DFT results

crystal & space group & system & theory & remark & result \\
\hline
free-standing α-Al$_{2}$O$_{3}$(0001) slab (corundum, R$\bar{3}$c) with 8 cation layers & - & hkl in the 4.8 × 4.8 × 13.0 Å cell setting, 1 H$_{2}$O/20 Å² adsorbed on each face & PBEsol on r2SCAN+rVV10 geometries & not checked against measurements; sensitive to the arrangement of H & size of the vacuum-level shift from one face to the other 0.01 eV \\
H-terminated Si(001)-(2×1) under +1.5% biaxial strain & - & reaction H* + H* → H2(g) (recombinative desorption; both atoms leave one Si atom) with both atoms from the first of two neighbouring top atoms that aren't dimerised (SiH-H and SiH-H), 2.44 nm² supercell & ωB97M-V//r2SCAN+rVV10 with a CCSD(T) cluster correction & not checked against measurements & reaction energy ΔE$_{r}$ to the isolated products 1.95 eV; reaction energy with products still adsorbed 2.12 eV \\
amorphous Si$_{3}$N$_{4}$ surface with 4.3 NH$_{2}$ nm⁻² and 4.3 NH nm⁻² & - & reaction [C5H7O2]* + Hf(MeCp)2Me2 → Me* + [C5H7O2]Hf(MeCp)2Me (Hf(MeCp)2Me2 = dimethylbis(methylcyclopentadienyl)hafnium) at a full inhibitor layer of acetylacetone (enol) (bound by Hacac + NH2* → C5H7O2* + NH3; 3.4 per nm²), A = 1.16 nm², P = 10 Pa & transition-state theory on r2SCAN+rVV10 & not checked against measurements; from a constrained structure, not a true saddle; its edge-sharing tetrahedra may be unusually reactive; one patch of a glass that a learned potential made; the slab has a lower form; with estimated vibrations & Arrhenius activation energy at 250 °C, relative to the adsorbed state 4.28 eV; log10 of the frequency factor for reaction of the adsorbed molecule in s⁻¹ at 250 °C 11.3; log10 k$_{fwd}$ (k$_{fwd}$ in s⁻¹, adsorbed reactant) at 250 °C -30.0; log10 γ (γ = reaction probability per collision) at 250 °C -42.0 \\
substitutional Ir on the Pd site in amorphous Pd$_{78}$Cu$_{6}$Si$_{16}$ & - & site-averaged & r²SCAN & not checked against measurements; a learned potential made the glass; sites were chosen for an easy hop of the host's atom & solute–vacancy binding energy for an adjacent Pd vacancy (positive = attraction) -0.04 eV; vacancy exchange barrier with a neighboring Pd vacancy 0.54 eV \\
CH$_{2}$NH* → CH$_{2}$* + NH* step on the Al-terminated (110) facet of γ-TiAl & - & - & rev-vdW-DF2 & this method missed its lab check & activation barrier relative to the adsorbed reactant 0.64 eV; E$_{TS}$ − E(gas-phase reactant) -1.00 eV \\
the reaction NH3* + O* → NH2* + OH* on Rh(111) & - & - & harmonic transition-state theory on RPBE//rev-vdW-DF2 & a lower minimum lies just before the saddle & log10(k$_{f}$/s⁻¹) at 200 °C, per site at unit coverages 1.9; log10(k$_{f}$/s⁻¹) at 300 °C, per site at unit coverages 3.7; log10(k$_{f}$/s⁻¹) at 400 °C, per site at unit coverages 5.0 \\
amorphous HfO$_{2}$ with no terminating surface groups & - & MoO2Cl2 adsorbed, A = 1.19 nm², P = 10 Pa & transition-state theory on optB88-vdW//r2SCAN+rVV10 & not checked against measurements; one patch of a glass that a learned potential made & log10(θ) at adsorption-desorption equilibrium for the intact molecule, 250 °C, reactions ignored 0.0 \\
MgCu2-type SrAl2 & Fd-3m & r2SCAN structure & HSE06 + Boltzmann transport with a constant mean free path & not checked against measurements & relative resistivity change in a transverse magnetic field (orbital effect, averaged over three axes, B times mean free path of 100 T nm) 1.3 %; relative resistivity change in a transverse magnetic field (orbital effect, averaged over three axes, B times mean free path of 1000 T nm) 43 %; orbital contribution to the longitudinal magnetoresistance at Bλ = 100 T nm, averaged over x, y and z 0.48 %; orbital contribution to the longitudinal magnetoresistance at Bλ = 1000 T nm, averaged over x, y and z 9.8 % \\
MgO & - & Li dopant on a Mg site next to an O-site vacancy, most stable configuration of each charge state & DD-r2SCAN & not checked against measurements & P$_{min}$ (q = +1, E$_{F}$ at VBM), lowest principal value of the elastic dipole tensor P$_{ij}$ (P > 0 for expansion) 1.3 eV; second-largest principal value of the elastic dipole tensor P$_{ij}$ at q = +1 with the Fermi level at the valence band edge (positive sign for expansion) 3.7 eV; maximum eigenvalue of the elastic dipole tensor P$_{ij}$ for q = +1 and E$_{F}$ = E$_{VBM}$ (positive = expansive) 3.7 eV \\
vacant O site near the boundary between non-crystalline SiO$_{2}$ and non-crystalline InGaZnO$_{4}$ & - & 4.3 Å deep in the a-InGaZnO$_{4}$ layer measured from interface 2, bonded to 4 Zn & HSE & one site in one model; shallow levels aren't counted; a nearby site is lower; a lower state of another sort isn't counted; a lower structure may be missing & only stable charge state within the gap of amorphous InGaZnO$_{4}$ 2 e \\
polar orthorhombic (Pca21) HfO2 with Ce on 6.25% of the cation sites & - & clamped to the polar phase's (111) plane at -1% biaxial strain, in its own lowest orientation, one quasi-random Hf30Ce2O64 cell & HSE06 on r2SCAN+rVV10 geometries & not checked against measurements & theoretical bandgap energy (counting any defect levels) 4.06 eV \\
homogeneous gas reaction in which Al(CH$_{3}$)$_{2}$Cl and SiH$_{2}$Cl$_{2}$ swap ligands to yield AlH(CH$_{3}$)Cl and SiHCl$_{2}$CH$_{3}$ & - & - & ωB97X-D3(BJ) & - & Al–C bond distance (reacting bond, first reactant) 1.94 Å; Mayer bond index for the Al-C bond that reacts in the first reactant 1.10; first reactant's Hirshfeld charge on aluminum 0.58 e; r(Si-H) for the reacting bond of reactant 2 1.47 Å; Mayer bond order (MBO) of the reactive Si–H bond in the second reactant 0.94; Hirshfeld atomic charge q(Si) in the second reactant 0.35 e \\
gaseous ZnH(OMe) & - & name: hydrido(methoxo)zinc & r2SCAN-D4//ωB97X-D3(BJ) & not checked against measurements & vertical ionization energy 9.56 eV; adiabatic ionisation potential (AIP) 9.21 eV \\
Os$_{2}$Al$_{3}$ & I4/mmm, #139 & crystal structure from r2SCAN & r2SCAN + Boltzmann transport with a constant relaxation time & this method missed its lab check on Hall coefficients for a constant mean free path; so anisotropic that a polycrystal's value can lie far from the mean & weak-field ordinary Hall coefficient at 295 K with the magnetic field along the a axis 2.58 ×10⁻¹⁰ m³/C; low-field ordinary Hall coeff. (295 K, B ∥ c, n-type negative) 4.79 ×10⁻¹⁰ m³/C; direction-averaged initial slope dρ_H/dB of the ordinary Hall resistivity at 295 K (negative if electron-like) 3.32 ×10⁻¹⁰ m³/C \\
the reaction Ru(acac)(CO)* → Ru(acac)* + CO* on Ru/Si-terminated CsCl-type RuSi(110) & - & acac: acetylacetonate & optB88-vdW//rev-vdW-DF2 & this method puts whole depositions too far uphill & ΔE$_{r}$ (each adsorbed species calculated separately) 0.45 eV \\
amorphous In-Ga-Zn-O (In:Ga:Zn = 1:3:6) & - & O atom (bonded to 1 In, 1 Ga and 1 Zn; 3.00 Å from the defect) at interstitial H (charge -1; as a hydroxyl; nearest metals Ga at 2.4 Å, Zn at 2.6 Å, In at 2.7 Å, In at 2.7 Å and Zn at 3.0 Å) & r²SCAN & not checked against measurements; a learned potential made the glass; metals trap two of the electrons, and in HSE06 such forms are almost never as stable as charge +1; without the cell's charged background, about 0.2 eV higher per unit of positive charge; with the core hole its sign may differ & O 1s binding energy shift in the initial-state approximation, relative to the O mean in the pristine film -0.54 eV; initial-state oxygen 1s core-electron binding energy minus that of the same atom without the defect 0.13 eV \\
O interstitial in low-density amorphous InGaZnO$_{4}$ (5.24 g/cm³) & - & site-averaged & HSE06 (relaxed in HSE06) & a learned potential made the glass; not checked against measurements, and a related check on crystals missed & trap depth E$_{c}$ − E$_{t}$ (0/−1) 0.74 eV; trap level E$_{t}$ − E$_{v}$ (0/−2) 1.48 eV; trap level E$_{t}$ − E$_{v}$ (0/−1) 1.85 eV; trap depth E$_{c}$ − E$_{t}$ (−1/−2) 1.50 eV; trap level E$_{t}$ − E$_{v}$ (−1/−2) 1.09 eV \\
amorphous SiO$_{2}$ surface with 4.1 OH groups per nm² & - & band of the O-H stretch of hydrogen-bonded OH bonded to Si (2 modes per cell) at the reacting site after the step O-H* + Si(nPr)(OMe)3 → O-Si(nPr)(OMe)2* + MeOH, 1.5 nm² surface cell & GGA-PBEsol & one small patch, and a learned potential made the glass; the product may have lower forms & average interatomic distance in the bonds that stretch 0.998 Å \\
TiN(111) ending in a complete oxygen layer at the would-be nitrogen sites, with every third O atom bonded to H & - & reaction O-H* + Mo(MeCp)(CO)2(NO) → O-Mo(CO)2(NO)* + MeCpH (Mo(MeCp)(CO)2(NO) = dicarbonyl(methylcyclopentadienyl)(nitrosyl)molybdenum), A = 0.93 nm², P = 10 Pa & transition-state theory on optB88-vdW//r2SCAN+rVV10 & r2SCAN+rVV10 missed its lab check on sticking probabilities; the path was followed in a higher electronic state & Arrhenius activation energy at 250 °C, relative to the adsorbed state 1.33 eV; log10 k$_{fwd}$ (k$_{fwd}$ in s⁻¹, adsorbed reactant) at 250 °C -0.6; log10 of the back-reaction rate constant in s⁻¹ at 250 °C 5.6; log10 γ (γ = reaction probability per collision) at 250 °C -9.9 \\
monoclinic Hf$_{0.5}$Zr$_{0.5}$O$_{2}$ of space group P21/c doped with Al (6.25% of cation sites) and Ge (3.12% of cation sites), compensated by vacancies on 1.56% of O sites & - & 0 GPa, Zr$_{15}$Hf$_{14}$Al$_{2}$GeO$_{63}$ quasirandom supercell, single configuration & HSE06 on r2SCAN+rVV10 geometries & not checked against measurements & highest occupied electronic level measured from that of the polar Pca2_1 structure, with energies lined up at the anions 0.11 eV; conduction-band offset relative to the polar Pca21 phase (anion-aligned) 0.04 eV \\
the reaction MoCl5(g) + 5/3 (CH3)3CNH2(g) → Mo(s) + 5/3 CH3C(CH2)CH3(g) + 5/6 N2(g) + 5 HCl(g) & - & - & CCSD(T) with measured sublimation enthalpies & - & enthalpy of reaction at 298 K 0.84 eV \\
free-standing (0001) film of 6 cation layers cut from layered hexagonal (P63/mmc) ZnO & - & pristine surface, indexed using lattice parameters 3.4, 3.4 and 4.4 Å & HSE06 on r2SCAN+rVV10 geometries & not checked against measurements & E$_{surf}$ (mean of both faces) 0.38 J m⁻²; excess energy over wurtzite bulk (P63mc) 211.4 meV per cation; energy of the crystal that it was cut from relative to the bulk wurtzite (P63mc) phase 132.1 meV per cation; size of the vacuum-level shift from one face to the other 0.02 eV \\
W at the (11-24)[1-100] symmetric tilt grain boundary in hcp Ru & - & substituting for Ru 2.6 Å from the boundary plane, one solute atom per 0.65 nm² & r²SCAN & this method missed its lab check & dopant or impurity segregation energy, bulk Ru substitutional site as zero (negative if trapped) -0.01 eV \\
Co(CO)3(NO) adsorbed on bare NiAl(110) & - & coverage 1.08 per nm², intact & vdW-DF2 & - & shortest interfacial O-Al bond, adsorbate O to substrate Al 1.81 Å \\